{"compound": "CaPbZr2O6", "space_group": "Amm2, orthorhombic", "method": "RPBE", "remark": "doubtful: it includes the strain energy of another functional's geometry", "formation energy [eV per atom]": -2.68}
{"compound": "BaSrTiZrO6", "space_group": "F-43m", "system": "-0.8% biaxial strain in the (001) plane", "method": "CHGNet 0.3.0 (machine-learned potential)", "volume [Å³ per atom]": 13.7}
{"compound": "hexagonal diamond elemental silicon", "space_group": "P63/mmc, hexagonal", "system": "+4.5% biaxial strain in the (0001) plane, other dimensions held", "measured": "unstrained Si (phase not stated): electron mass = 0.19 m_e (smallest effective mass)", "method": "DFT-PBEsol", "remark": "doubtful", "mean electron effective mass [electron masses]": 0.14}
{"compound": "Na3BiO4", "space_group": "Cmmm", "method": "DFT-PBEsol", "lattice constant a [Å]": 6.712, "lattice constant b [Å]": 9.407, "lattice constant c [Å]": 3.311, "density [g/cm³]": 5.432, "mean distance to the nearest neighbour [Å]": 2.222, "shortest distance from Na to its first shell of neighbours [Å]": 2.358}
{"compound": "HgMgSeTe", "space_group": "Pmm2, orthorhombic", "method": "PBE+D3", "remark": "without LO-TO splitting", "highest zone-center phonon frequency [cm⁻¹]": 281}
{"compound": "Ag3Cu2NiSn2", "space_group": "Pmm2, orthorhombic", "method": "DFT-PBEsol", "formation energy [eV per atom]": 0.01}
{"compound": "ordered Ta0.5Nb0.5Al5", "space_group": "P312, trigonal", "system": "+1.5% biaxial strain in the (0001) plane", "method": "DFT-PBE", "remark": "doubtful", "density of states within about 0.4 eV of the Fermi level [states/eV per atom]": 0.473}
{"compound": "TiNiAl2", "space_group": "Pmc21, orthorhombic", "method": "PET-OMat-S (machine-learned potential)", "remark": "without LO-TO splitting", "highest zone-center phonon frequency [cm⁻¹]": 402}
{"compound": "Hf2ZrTiS8", "space_group": "P2/m", "system": "+3% uniaxial strain along [010]", "method": "DFT-PBE", "computed smallest direct gap [eV]": 0.461}
{"compound": "VReS4", "space_group": "P-3m1, trigonal", "system": "+1% biaxial strain in the (0001) plane", "method": "PBE+D3(BJ)", "strain normal to the (0001) plane [%]": -0.500}
{"compound": "TaRe", "space_group": "Cmmm, orthorhombic", "method": "PBE+SOC", "density of states within about 0.2 eV of the Fermi level [states/eV per atom]": 0.497, "mean Fermi velocity [10⁵ m/s]": 6.224}
{"compound": "TiNb2CN2", "space_group": "I4mm, tetragonal", "system": "-0.8% uniaxial strain along [001]", "method": "DFT-PBE", "density of states within about 0.2 eV of the Fermi level [states/eV per atom]": 0.410, "energy relative to the unstrained cell [meV/atom]": 1.246, "uniaxial stress, positive in tension [GPa]": -4.655}
{"compound": "CsCl-type RuSi", "space_group": "Pm-3m", "system": "+3.6% shear strain between [001] and [110]", "method": "PET-OMat-S (machine-learned potential)", "remark": "without LO-TO splitting", "highest zone-center phonon frequency [cm⁻¹]": 274}
{"compound": "LaScAl2O6", "space_group": "P-3m1", "method": "DFT-PBEsol", "elastic constant C13 [GPa]": 154.3, "elastic constant C33 [GPa]": 276.7, "elastic constant C44 [GPa]": 119.2, "Poisson's ratio (Hill average)": 0.326, "longitudinal speed of sound in a polycrystal [km/s]": 7.548, "transverse speed of sound in a polycrystal [km/s]": 3.834}
{"compound": "TiP-type ZrAs", "space_group": "P63/mmc", "method": "DFT-PBEsol", "bulk modulus [GPa]": 130}
{"compound": "MgCdZnO3", "space_group": "P3m1, trigonal", "system": "+0.5% biaxial strain in the (0001) plane", "method": "DFT-PBEsol", "volume [Å³ per atom]": 13.2}
{"compound": "Ba5V3Mn2O15", "space_group": "P-3m1, trigonal", "method": "PBE+U", "largest spin moment on one atom [μB]": 4.250}
{"compound": "BiSb (bismuth antimonide)", "space_group": "R3m, rhombohedral", "system": "+3% uniaxial strain along [0001]", "method": "MACE-MPA-0 (machine-learned potential)", "remark": "doubtful: it relaxed to a cell whose proportions differ from the given one's by over 8%; without LO-TO splitting", "highest zone-center phonon frequency [cm⁻¹]": 139}
{"compound": "Fe4CoPt3", "space_group": "I4/mmm, tetragonal", "system": "+2.4% biaxial strain in the (001) plane", "method": "DFT-PBE", "volume [Å³ per atom]": 13.6}
{"compound": "SiO2 (silicon(IV) oxide)", "space_group": "I4/mmm, tetragonal", "measured": "SiO2 (quartz, P3121): band gap = 9.0 eV (approximate)", "method": "DFT-r2SCAN", "computed band gap [eV]": 6.07}
{"compound": "ordered InSb0.25As0.75", "space_group": "P-43m, cubic", "method": "SevenNet-l3i5 (machine-learned potential)", "Vickers hardness (empirical estimate) [GPa]": 2.777, "longitudinal speed of sound in a polycrystal [km/s]": 3.551, "transverse speed of sound in a polycrystal [km/s]": 1.853, "elastic Debye temperature [K]": 196.0}
{"compound": "BiAlO3", "space_group": "P63/mmc, hexagonal", "method": "PET-OMat-S (machine-learned potential)", "volume [Å³ per atom]": 13.1}
{"compound": "Nb3VO8", "space_group": "Cmmm, orthorhombic", "method": "HSEsol", "computed band gap [eV]": 0.00}
{"compound": "ordered CdI1.5Cl0.5", "space_group": "R-3m, rhombohedral", "system": "-0.8% biaxial strain in the (0001) plane", "method": "r²SCAN+D3(BJ)", "remark": "doubtful", "hole mass (harmonic mean over directions) [m_e]": 0.810}